Simulation summary

GGA-PBE run on intermetallic TaV (Cmmm), 3/3 SL finished: mean distance from Ta to its 8 nearest neighbours = 2.825 Å
PBE+D3(BJ) run on NbS2 (niobium sulfide), free-standing 2D crystal finished: work function = 6.04 eV
revPBE run on intermetallic Ta4MoWCo2 (P4/mmm), 1/1 SL finished: density of states within about 0.4 eV of the Fermi level = 0.661 states/eV per atom, spin polarisation near the Fermi level = 30.02 %, largest spin moment on one atom = 1.109 μB
rSCAN run on PtSSe, free-standing 2D crystal (remark: doubtful: it includes the strain energy of another functional's geometry) finished: formation energy = -0.41 eV per atom
PBE+D3(BJ) run on PbI2 (lead iodide), free-standing 2D crystal, double layer, interlayer rotation 180°, I–I eclipsed across the interface finished: ionization potential = 6.19 eV
PET-OMat-S (machine-learned potential) run on Pr2TaSbTe2 (P-4m2), 1/1 SL (remark: doubtful: it relaxed to a cell whose proportions differ from the given one's by over 8%) finished: formation energy = -0.64 eV per atom
MACE-MPA-0 (machine-learned potential) run on TaWSiGe (Pmm2), 1/1 SL (remark: doubtful: it relaxed to a cell whose proportions differ from the given one's by over 8%) finished: formation energy = -0.04 eV per atom
DFT-LDA run on Si, free-standing 2D crystal, bilayer, parallel stacking, Si above a hollow site finished: work function = 5.09 eV
MACE-MPA-0 (machine-learned potential) run on MgZnCd2O4 (Pm), 2 + 2 superlattice finished: volume = 14.5 Å³ per atom
GGA-PBE run on Pd2AsPBr2 (P2_1) finished: formation energy = -0.19 eV per atom
GGA-PBE run on ordered Ta0.5Nb0.5P (Imm2) finished: formation energy = -0.98 eV per atom
PW91 run on intermetallic CoPdNi2 (P2/m) finished: density of states within about 0.4 eV of the Fermi level = 1.319 states/eV per atom, spin polarisation near the Fermi level = -69.70 %, largest spin moment on one atom = 1.811 μB
r²SCAN run on Al2CO (R3m) (remark: doubtful: it includes the strain energy of another functional's geometry) finished: formation energy = -1.26 eV per atom
WC run on CoPdBiAs (cobalt palladium bismuth arsenide) (Pmm2) finished: calculated band gap = 0.00 eV
PET-OMat-S (machine-learned potential) run on HfGeSi4C6 (P3m1), 2/2 SL finished: volume = 11.7 Å³ per atom
GGA-PBE run on TaAs2 (tantalum arsenide) (C2/m) finished: volume = 18.3 Å³ per atom
MACE-MPA-0 (machine-learned potential) run on MnFeW2Si4 (manganese iron tungsten silicide) (Pmc2_1), 2/2 SL finished: formation energy = -0.09 eV per atom
PET-OMAD-S (machine-learned potential) run on ZrTi2VSi2Ge2 (Pmm2), 1 + 1 superlattice finished: highest zone-centre vibration of the computed cell = 394.7 cm⁻¹
r2SCAN+D3(BJ) run on Bi2S3 (bismuth sulfide), free-standing 2D crystal, parallel bilayer, S-on-Bi stacking finished: ionization potential = 6.40 eV
r2SCAN+rVV10 run on BiSbSeTe2, free-standing 2D crystal, parallel bilayer, Te-on-Sb stacking (remark: doubtful) finished: ionization potential = 5.01 eV
HSE run on ZrSSe, free-standing 2D crystal, bilayer, 180° twist, Se on top of Zr (remark: doubtful) finished: electron affinity = 4.95 eV
PBE+D4 run on BiSbSe3, free-standing 2D crystal, bilayer, 180° twist, Se on top of Sb finished: calculated band gap = 0.40 eV
rSCAN run on HfSSe, free-standing 2D crystal, double layer, interlayer rotation 180°, S–S eclipsed across the interface (remark: doubtful) finished: electron affinity = 5.13 eV
LDA (VWN) run on C15 HfNi2 (Fd-3m) finished: density of states within about 0.4 eV of the Fermi level = 0.793 states/eV per atom